Calculated properties

Si on Al's site next to a vacancy of Al in alpha-Al2O3 in R-3c (charge 0, spin 1, about C1 symmetry, nucleus: Al with 6 O at 1.80 to 2.07 Å, 1.94 Å from the atom with the most spin, mean of 2 alike) was studied in DD-PBE0 on HSE06 geometries, where its quadrupole coupling eQVzz/h of ²⁷Al equals 2.52 MHz and its net spin on the atom (in its Voronoi cell) equals -0.006 electrons.